DFT results

According to DFT-r2SCAN, LaIr₂Si₄ [Pnma, #62] has a formation energy of -0.77 eV/atom.